Calculated properties

compound & symmetry & case & theory & remark & result \\
\hline
Ce2LaK3S6 & C2/m & - & r2SCAN+rVV10 & - & volume 28.2 Å³/atom \\
InSc2K3Te6 & C2/m & - & r2SCAN+rVV10 & - & electrons per atom (filled shells, K 3p) 6.0; band centre from the valence band top (filled shells, K 3p) -14.03 eV; electrons per atom (filled shells, Sc 3d) 1.6; band centre from the valence band top (filled shells, Sc 3d) -1.89 eV; electrons per atom (filled shells, In 5s) 1.1; band centre from the valence band top (filled shells, In 5s) -5.67 eV \\
V2NiGe & P4/mmm & - & r²SCAN & - & unscreened plasma energy of free electrons 3.93 eV; least unscreened plasma energy over polarisations 2.64 eV; lowest plasmon 19.04 eV; sunlight absorbed by an opaque piece 43 %; daylight through a 10 nm film 21 %; width of hyperbolic range 0.00 eV \\
WSi2O6 & C2/c & - & r2SCAN+U & - & magnetisation 0.21 T \\
CoHo2Ge2 & C2/m & - & r²SCAN & - & states at the Fermi level 0.57 per eV per atom \\
La8Si5As & I-4 & - & r²SCAN & - & electrons per atom (filled shells, La 5d) 2.0; band centre from the Fermi level (filled shells, La 5d) -2.09 eV; electrons per atom (filled shells, La 4f) 0.1; band centre from the Fermi level (filled shells, La 4f) -1.41 eV; electrons per atom (filled shells, Si 3p) 3.0; band centre from the Fermi level (filled shells, Si 3p) -1.57 eV \\
Nb6MoRu & Pm-3 & - & r²SCAN & - & formation energy -0.09 eV/atom \\
CoVAs & F-43m & - & r²SCAN & - & absorption of a small sphere in water (400 to 700 nm) 6.9 μm²/μm³; absorption of a small sphere in water (700 to 1350 nm) 3.8 μm²/μm³ \\
TcCl4 (technetium tetrachloride) & Pbca & - & HSE & - & theoretical band gap 2.70 eV \\
PdLuNaO3 & C2/m & - & r2SCAN with spin–orbit coupling & - & valence spin splitting 0.00 meV; valence spin splitting coefficient α 0.00 eV Å; conduction spin splitting 0.00 meV; conduction spin splitting coefficient α 0.00 eV Å \\
Zn3Pt2Sc2 & C2/m & - & r²SCAN & - & shear modulus 41.9 GPa; Young's modulus 113 GPa; Poisson ratio 0.34; density 9.51 g/cm³; hydrostatic bulk modulus 117 GPa; universal anisotropy index 0.64 \\
AgRh2Mg3 & P4/mmm & - & r²SCAN & - & plasma frequency 5.20 eV; rms Fermi velocity 7.34 ×10⁵ m/s; resistivity times mean free path 14.1 ×10⁻¹⁶ Ω m²; lowest plasma frequency 5.17 eV; highest plasma frequency 5.27 eV; resistivity times mean free path along best axis 13.5 ×10⁻¹⁶ Ω m² \\
Cs2YF5 & P4/mmm & - & r2SCAN with spin–orbit coupling & - & valence spin splitting 0.00 meV; valence spin splitting coefficient α 0.00 eV Å; conduction spin splitting 0.00 meV; conduction spin splitting coefficient α 0.00 eV Å \\
Ga2Ir3W & P4/mmm & Ir-193 Mossbauer data & r²SCAN & - & mean isomer shift against Ir metal -0.24 mm/s \\
KEr2CuS4 & Cmcm & - & HSE & 4f levels left out & theoretical least direct gap 2.11 eV \\
VIn2MgF6 & Fm-3m & - & r2SCAN+U & - & shear modulus 30.4 GPa; Young's modulus 80.7 GPa; Poisson ratio 0.33; density 4.95 g/cm³; hydrostatic bulk modulus 79.0 GPa; universal anisotropy index 0.49 \\
CeCaLi2Cl8 & P-1 & - & HSE & - & theoretical band gap 2.75 eV \\
Ba2NiCuAs2 & P-6m2 & - & r²SCAN & - & wavelength (dip in reflectance) 420 nm; reflectance (dip in reflectance) 25 % \\
In4IrCa & Pmma & - & r²SCAN & - & states at the Fermi level 0.21 per eV per atom \\
CuPdLa2 & Amm2 & - & r²SCAN & - & shear modulus 11.8 GPa; Young's modulus 33.1 GPa; Poisson ratio 0.41; density 7.29 g/cm³; hydrostatic bulk modulus 58.0 GPa; universal anisotropy index 0.65 \\
Rh5La2Sb2 & P4/mmm & - & r²SCAN & - & states at the Fermi level 0.43 per eV per atom \\
Na3RhH6 & Pnma & - & r²SCAN & - & mean Bader basin volume (Na) 9.7 Å³; mean Bader basin volume (Rh) 18.7 Å³; mean Bader basin volume (H) 11.1 Å³ \\
PbNaIF2 & Cmcm & - & HSE & - & theoretical band gap 3.70 eV \\
Li9NS3 & Pm-3m & - & r2SCAN shifted to the HSE06 gap & - & refractive index at long wavelengths 2.02; electronic permittivity 4.08; refractive index at 589 nm 2.08; Abbe number 22; onset of direct absorption at 1 per μm 3.69 eV; theoretical onset above band gap 0.19 eV \\